{"compound": "monoclinic hafnium oxide", "system": "B at an interstitial site (B_i), charge -2, spin 1/2, about C1 symmetry, nucleus: O with 1 B at 1.48 Å and 3 Hf at 2.08 to 2.24 Å, 1.48 Å from the atom with the most spin", "method": "r2SCAN on HSE06 geometries", "remark": "this charge is never the stable one; in a test radical the isotropic part was over 25% off the all-electron value", "isotropic ¹⁷O hyperfine coupling a [MHz]": -21.5, "axial ¹⁷O hyperfine coupling b (A∥ = a + 2b) [MHz]": -13.0}
{"compound": "alpha-quartz silica", "space_group": "#154", "system": "Si-site As (AsSi), charge 0, spin 1/2, about C2 symmetry, nucleus: O with 2 Si at 1.61 to 1.62 Å, 4.17 Å from the atom with the most spin, mean of 2 alike", "method": "DD-PBE0 on HSE06 geometries", "remark": "this charge is never the stable one", "isotropic ¹⁷O hyperfine coupling a [MHz]": -3.58, "axial ¹⁷O hyperfine coupling b (A∥ = a + 2b) [MHz]": -2.40, "quadrupole coupling eQVzz/h of ¹⁷O [MHz]": -5.08, "net spin on the atom (in its Voronoi cell) [electrons]": 0.012}